AlN(10-10) surface with each top-layer Al capped by one NH2 and each top-layer N by one H, band of the symmetric N-H stretch of weakly hydrogen-bonded NH2 bonded to Al (3 modes per cell) at the reacting site after the step N-H* + HfCl4 → N-HfCl3* + HCl, simulation cell of 0.9 nm² | HSE06-D3(BJ) (remark: not checked against measurements; the product may have lower forms) | infrared intensity (per cell, field normal to the surface): 17 km/mol
H-saturated Si(100)-2×1 (two H per dimer, one on each Si), band of the rock of CH3 bonded to C (mixed with the C-C stretch of CH3 bonded to C; N-C stretch of CH3 bonded to N; the 3rd highest in wavenumber of 4 such; one mode per cell) at the reacting site after the step Si-H* + Hf(NEtMe)4 → Si-Hf(NEtMe)3* + HNEtMe, simulation cell of 1.2 nm² | rev-vdW-DF2 (remark: not checked against measurements; the product may have lower forms) | infrared intensity (per cell, field normal to the surface): 0.4 km/mol
HfO2(-111) (monoclinic, hydroxylated, terminal OH 2.3/nm², bridging OH 2.3/nm²), band of the torsion of OH bonded to Hf (mixed with the motion of the slab's own bonds; one mode per cell) at the reacting site before the step O-H* + MoO2Cl2 → O-MoO2Cl* + HCl, simulation cell of 1.3 nm² | rev-vdW-DF2 (remark: not checked against measurements; less sure, as it couples to atoms that were held) | infrared intensity (per cell, field normal to the surface): 17 km/mol
hydroxylated α-cristobalite SiO2(101) (single silanols, 4.9 OH/nm²), band of the Si-O stretch of OH bonded to Si (mixed with the bend of OH bonded to Si; motion of the slab's own bonds; 4 modes per cell) at the reacting site before the step O-H* + SiH2I2 → O-SiH2I* + HI, simulation cell of 1.6 nm² | DFT (PBEsol) (remark: not checked against measurements) | infrared intensity (per cell, field normal to the surface): 300 km/mol
β-Si3N4(0001) with 6.0 NH2/nm² and 6.0 NH/nm², band of the bend of NH bonded to two Si (the higher in wavenumber of 2 such; 2 modes per cell) at the reacting site after the step N-H* + SiMe2(NMe2)2 → N-SiMe(NMe2)2* + CH4, simulation cell of 1.5 nm² | r2SCAN+rVV10 (remark: not checked against measurements; the product may have lower forms) | infrared intensity (per cell, field normal to the surface): 110 km/mol
hydroxyl-covered (0001) face of alpha-Al2O3 with 15.3 bridged OH groups/nm², band of the O-H stretch of hydrogen-bonded OH bonded to two Al (one mode per cell) at the reacting site before the step O-MoF5* + H2O → O-MoF4(OH)* + HF (earlier: MoF6 binds at O-H and loses F as HF), simulation cell of 1.4 nm² | rev-vdW-DF2 (remark: not checked against measurements) | infrared intensity (per cell, field normal to the surface): 49 km/mol
H-covered Ge(001)-2×1, with its top layer of Si, band of the wag of SiH2 bonded to two Ge (2 modes per cell) at the reacting site before the step H* + H* → H2(g) (with both atoms from the first of two neighbouring top atoms that aren't dimerised (SiH-H and SiH-H); each site atom also has an outer H), simulation cell of 2.6 nm² | DFT (PBEsol) (remark: not checked against measurements) | infrared intensity (per cell, field normal to the surface): 0.0 km/mol
clean Ru(0001), band of the C-H stretch of CH2 bonded to C and three Ru (the higher in wavenumber of 2 such; one mode per cell) at the reacting site before the step Et* + H* → C2H6 (earlier: C2H6 dissociates at a bond to H), simulation cell of 1.0 nm² | rev-vdW-DF2 (remark: not checked against measurements) | infrared intensity (per cell, field normal to the surface): 2.3 km/mol
Si0.5Ge0.5(100), with OH on each dimer's Si and H on its Ge, on alternate sides of the row, band of the O-H stretch of OH bonded to Si (4 modes per cell), simulation cell of 1.2 nm² | rev-vdW-DF2 (remark: not checked against measurements; one random arrangement of the alloy) | infrared intensity (per cell, field normal to the surface): 55 km/mol
GaAs(100)-(2×2), ending in As dimers with one H each, band of the bend of AsH bonded to As and two Ga (the higher in wavenumber of 2 such; 4 modes per cell), 1.3 nm² cell | DFT (PBEsol) (remark: not checked against measurements; rough, from few k-points) | infrared intensity (per cell, summed over both in-plane directions): 410 km/mol
H-covered In0.5Ga0.5P(001)-2×2, band of the symmetric P-H stretch of PH2 bonded to P (one mode per cell) at the reacting site after the step PH3(g) + H* → PH2* + H2(g) (at a surface P atom; with one H on each dimer), 1.3 nm² cell | DFT (PBEsol) (remark: not checked against measurements; the product may have lower forms; rough, from few k-points) | infrared intensity (per cell, summed over both in-plane directions): 4.4 km/mol
hydroxylated (111) surface of bixbyite In2O3 with a bridging OH density of 3.4 nm⁻², band of the skeletal bend at Si bonded to three C and O (mixed with the skeletal bend at In bonded to six O; the lower in wavenumber of 2 such; one mode per cell) at the reacting site after the step O-H* + SiMe3(NMe2) → O-SiMe3* + HNMe2, simulation cell of 1.8 nm² | rev-vdW-DF2 (remark: not checked against measurements; the product may have lower forms; less sure, as it couples to atoms that were held) | infrared intensity (per cell, field normal to the surface): 1.6 km/mol
clean Si0.25Ge0.75(001)-2×1, band of the bend of SiH bonded to two Ge and Si (2 modes per cell) at the reacting site after the step SiH4(g) → SiH3* + H* (at the two atoms of one dimer (bare Si and bare Si)), 2.5 nm² cell | r2SCAN+rVV10 (remark: not checked against measurements; this method's intensities are noisy on Si and Ge, and weak ones by twofold or more; the product may have lower forms) | infrared intensity (per cell, field normal to the surface): 0.1 km/mol
GaN(10-10), with one F on each top Ga and one H on each top N, band of the Ga-F stretch of F bonded to Ga (6 modes per cell), 1.0 nm² cell | r2SCAN+rVV10 (remark: not checked against measurements) | infrared intensity (per cell, field normal to the surface): 130 km/mol
clean Si0.75Ge0.25(001)-2×1, band of the umbrella of GeH3 bonded to Si (one mode per cell) at the reacting site after the step GeH4(g) → GeH3* + H* (at the two atoms of one dimer (bare Si and bare Si)), simulation cell of 2.4 nm² | DFT (PBEsol) (remark: not checked against measurements; the product may have lower forms) | infrared intensity (per cell, field normal to the surface): 75 km/mol